Simulation summary

Within HSE, a strontium substitutional on barium (Sr_Ba) in BaRhCu2 [R3m] (1 in 8) is found to have a substitution energy E_sub of 0.0 eV.
Sn substituting for Ti (site 1 of 2) in HfTi2NbN4 [P4mm] (1 in 8) was studied in PET-OMat-S (machine-learned potential), where its substitution energy E_sub equals 6.4 eV.
A gallium substitutional on indium (Ga_In) in In2SnO5 [Cmcm] (1 in 8) was studied in SOGGA11 (remark: doubtful: it includes the strain energy of another functional's geometry), where its substitution energy E_sub equals -0.2 eV.
Within WC, a scandium substitutional on calcium (Sc_Ca) in CaCuF5 [C2/c] (1 in 4) (remark: not the ground state; doubtful: it includes the strain energy of another functional's geometry) is found to have a substitution energy E_sub of -3.5 eV.
Within r²SCAN+SOC, a zinc substitutional on aluminum (Zn_Al) in IrCuAl2 [Fm-3m] (1 in 16) is found to have a substitution energy E_sub of 0.8 eV.
Ge substituting for Sb in BaInSb [Pnma] (1 in 8) was studied in r²SCAN+D3(BJ)-ATM+SOC (remark: doubtful: it includes the strain energy of another functional's geometry), where its substitution energy E_sub equals 1.0 eV.
Mo substituting for Ta (site 2 of 2) in TaNbP2 [C2] (1 in 9) was studied in r²SCAN, where its substitution energy E_sub equals 0.7 eV.
A phosphorus substitutional on oxygen (P_O) in alpha-PbO2-type tin dioxide (1 in 16) was studied in r²SCAN, where its substitution energy E_sub equals 6.3 eV.
A bromine substitutional on sulfur (Br_S) (site 2 of 3) in wurtzite-stannite copper cadmium germanium sulfide (1 in 16) was studied in r²SCAN+D3(BJ)-ATM, where its substitution energy E_sub equals 1.1 eV.
Within SevenNet-0 (machine-learned potential), a germanium substitutional on aluminum (Ge_Al) in AlB2 (aluminum diboride) [P6/mmm] (1 in 8) is found to have a substitution energy E_sub of 2.6 eV.
A tin substitutional on aluminum (Sn_Al) (site 3 of 4) in ScHf3Al8 [P3m1] (1 in 24) was studied in HSE, where its substitution energy E_sub equals 0.9 eV.
Within SevenNet-0 (machine-learned potential), Sb substituting for Cd in chalcopyrite CdSiAs2 [I-42d] (1 in 8) is found to have a substitution energy E_sub of 0.5 eV.